Simulation summary

cubic barium fluoride by r2SCAN+rVV10 => modulus of rigidity (G) 26 GPa, Young modulus 68 GPa [lab value: shear modulus 25.49 GPa (fluorite, single crystal, 298 K, Hill average of single-crystal constants, ultrasonic pulse), Young's modulus 65.6 GPa (295 K, Hill average of single-crystal elastic constants)]
orthorhombic CaSO$_{4}$ (calcium sulfate) (space group Cmcm, #63) by r²SCAN => magnetization M 0.00 μ_B/atom
triclinic O12 S1 Te3 (space group P$\bar{1}$, #2) by HSE => calculated E$_{gap}$ 2.04 eV
monoclinic Fe1 Si2 Tb2 (space group C2/m, #12), compare: elements by DFT-LDA (remark: 4f moments left out) => maximum local magnetic moment (LDA) 0.00 μ_B
triclinic La3 N1 O7 (space group P$\bar{1}$, #2) by r²SCAN => magnetization M 0.00 μ_B/atom
tetragonal Hg5 K16 Te8 (space group P4/mmm, #123) by r²SCAN => E$_{form}$ -0.99 eV atom⁻¹
tetragonal Be1 Ge2 N4 Zn1 (space group I$\bar{4}$, #82) by B3LYP => magnetization M 0.00 μ_B/atom
orthorhombic Ge2 Se1 Te1 (space group Pmc2$_{1}$, #26) by r2SCAN+rVV10 => density 5.61 g/cm^3, signed distance to the hull of all other phases (positive above) 59 meV per atom, energy of cohesion 3.43 eV atom⁻¹
tetragonal F1 Hg1 P2 Sr5 (space group I4/mcm, #140) by a learned potential, on a structure that the potential relaxed and DFT didn't => volume after relaxation with a machine-learning interatomic potential instead of DFT 28.53 Å^3/atom, formation energy from a machine-learning potential on its own relaxed structure without DFT relaxation -1.478 eV atom⁻¹, machine-learned force field energy above the hull of competing phases (MLFF-optimised geometry, not optimised by DFT) 48 meV per atom
monoclinic O32 Sn7 Te1 Zn16 (space group C2/m, #12) by r2SCANh => magnetization M 0.00 μ_B/atom
Pb4MgSe5 (space group C2/m) by r2SCAN+rVV10 => atomic volume 27.3 Å^3/atom
tetragonal Co1 Ga5 Sc1(1 1 2) surface (space group P4/mmm, #123), ISPIN = 1 by r²SCAN => work function φ 4.53 eV
LiMg14InSeS15 (space group P2/m) by HSE => E$_{form}$ -1.50 eV atom⁻¹
monoclinic Au1 In2 Pd1 Rh1 (space group P2/m, #10) by r2SCAN+rVV10 => atomic volume 16.9 Å^3/atom
trigonal In2 Mn1 Ni2 (space group P$\bar{3}$m1, #164) by r²SCAN => modulus of rigidity (G) 53 GPa, Young modulus 137 GPa
tetragonal As2 Mg1 O6 (space group P4$_{2}$/mnm, #136) by HSE => calculated direct band gap 2.86 eV, density 5.36 g/cm^3